Simulation summary

With DFT (r2SCAN), we obtain for the point defect V(Ga) (q = 0) (site 2 of 4) in Ga3AlSb2As2 (Pmm2) (32-atom cell, from the pure elements) (remark: doubtful) a defect formation energy of 2.24 eV.
Calculations on the point defect V(Ta) (q = 0) in TiTaAl6 (P4/mmm) (32-atom cell, from the pure elements) with PET-MAD-S 1.6 (machine-learned potential) yield a defect formation energy of 2.15 eV.